Li₂S₂SiTe₂Zn (space group C2, #5) | WC | ΔEf: -0.72 eV per atom
Ba₂CuO₆W (space group I4/mmm, #139) | LDA (remark: doubtful: the run may have ended in a false, metastable or unconverged electronic or spin state) | net spin moment: 0.00 μB/atom
BLaPt₃ (space group P4mm, #99) | HSE | softest optical mode frequency at q = 0 (negative if unstable): 79.43 1/cm
Ir3Pt4Cu (space group P4/mmm) | LDA+SOC | mean density of states in a window of roughly ±0.2 eV centred on EF: 1.280 states/eV per atom
C₄H₅IN₂O (space group P1̄, #2) | GLLB-SC | calculated electronic band gap: 5.28 eV
Nb₃Pt₂Ti₃ (space group R32, #155) | revTPSS | ΔEf: -0.56 eV per atom
CoCr (space group Pnma, #62) | MEAM (force field) | average volume per atom: 11.3 Å³ per atom
MnO₃Sr₂ (space group C2/c, #15), (001) in-plane biaxial strain of -1% | rigid-ion Morse (force field) (remark: not the ground state) | average volume per atom: 15.9 Å³ per atom
stannite-type Cu₂GeSe₄Zn, ε_biax = +2.25% in the (110) plane, all other strains zero | r²SCAN | mean nearest-neighbour distance: 2.440 angstrom | distance from selenium to the closest atom in its first coordination shell: 2.429 angstrom | first-shell Se bond distance (max.): 2.526 angstrom
Al₂As₃In₂P (space group Cmmm, #65) | rMS-RPBEl | ΔEf: -0.06 eV per atom
CAl4Cl6O (space group R3m), at 1 GPa | HSE06+D3 (remark: doubtful) | harmonic mean of the directional hole effective masses: 1.342 m_e
Ca3Ag2Sn2As4 (space group P-3m1), +0.5% biaxial strain in the (0001) plane | LDA | mean density of states in a window of roughly ±0.4 eV centred on EF: 0.155 states/eV per atom
MgSiO3 post-perovskite (space group Cmcm) | SCAN | reflectance at 589 nm: 7.653 % | refractive index at 589 nm: 1.765 | imaginary refractive index (589 nm): 0.000 | refractive index at 193 nm: 1.974 | imaginary refractive index (193 nm): 0.053; vs measured: MgSiO3 (clinoenstatite): refractive index 1.66 (at 589 nm, single value)
VPtSe2Te2 (space group P-6m2) | LDA | net spin moment: 0.02 μB/atom
CrNaO₂ (space group C2/m, #12) | MACE-MPA-0 (machine-learned potential) | average volume per atom: 10.9 Å³ per atom
Co₃Cu₆TiZr₂ (space group Fmmm, #69) | r²SCAN | average volume per atom: 12.9 Å³ per atom